Calculated properties

C15H12F2N4O (#2) | r2SCAN+rVV10 | field gradient Vzz (O) -12.6 ×10²¹ V/m² | field gradient's asymmetry (O) 0.78 | quadrupole coupling size (O) 7.80 MHz | highest NQR line (O) 2.14 MHz
CrW3O12 (#1) | DFT-r2SCAN | shear modulus 41.0 GPa | Young's modulus 93.9 GPa | Poisson ratio 0.15 | density 6.45 g/cm³ | hydrostatic bulk modulus 36.6 GPa | universal anisotropy index 1.5
La2NiInO6 (#14) | r2SCAN+U | volume 12.8 Å³/atom
LaCoO3 (#15) | r2SCAN+U | energy above hull 56 meV/atom | density 7.03 g/cm³; vs measured: LaCoO3 (R-3c): density 7280 kg/m³ (298 K, theoretical density from lattice constants)
Ca3Cu4Sn4 (Immm) | DFT-r2SCAN | nearest neighbours (Cu–Cu) 2.54 Å | nearest neighbours (Cu–Sn) 2.65 Å | nearest neighbours (Ca–Sn) 3.12 Å
Mn4NiPt5 (Pmmm) | DFT-r2SCAN | states at the Fermi level 0.47 per eV per atom
Mg6Ni7Al16 (#225) | DFT-r2SCAN | formation energy -0.40 eV/atom
CoSn2 (#225) | DFT-r2SCAN | mean Bader basin volume (Co) 14.9 Å³ | mean Bader basin volume (Sn) 21.5 Å³
CuCd2F8 (C2/m) | DFT-r2SCAN | mean Bader charge (Cu) 1.83 e | mean Bader charge (Cd) 1.59 e | mean Bader charge (F) -0.63 e
RbCeZnSe3 (#63) | r2SCAN+rVV10 | mean Bader charge (Rb) 0.82 e | mean Bader charge (Ce) 1.80 e | mean Bader charge (Zn) 0.71 e | mean Bader charge (Se) -1.11 e
Li2TlHgF8 (#119) | DFT-r2SCAN | distance to the next valence band of its spin 0.14 eV
KMnO2 (P21/m) | r2SCAN+U shifted to the HSE06 gap | refractive index at 589 nm (at 26° from c) 1.73 | refractive index at 589 nm (at 31° from a) 1.91 | refractive index at 589 nm (along b) 2.07
ordered Zr0.5Ti0.5O2 (#13) | r2SCAN shifted to the HSE06 gap | onset of direct absorption at 1 per μm 5.10 eV | theoretical onset above band gap 0.35 eV | onset of direct absorption at 10 per μm 5.22 eV | direct absorption at 589 nm 0.00 per μm | efficiency of an ideal solar cell 0.5 μm thick by direct absorption 0.0 %
C15H18N2O4S (#2) | r2SCAN+rVV10 | distance to the next valence band 0.00 eV
LaZn3As3 (#62) | DFT-r2SCAN | band centre from the valence band top (filled shells, As 4s) -10.97 eV | electrons per atom (filled shells, As 4p) 4.4 | band centre from the valence band top (filled shells, As 4p) -2.78 eV
SrMgAu2Sn (I-4m2) | DFT-r2SCAN | states at the Fermi level per eV per atom of its element (Sr 4d) 0.79 | states at the Fermi level per eV per atom of its element (Au 5d) 0.10 | states at the Fermi level per eV per atom of its element (Sn 5s) 0.037 | states at the Fermi level per eV per atom of its element (Sn 5p) 0.82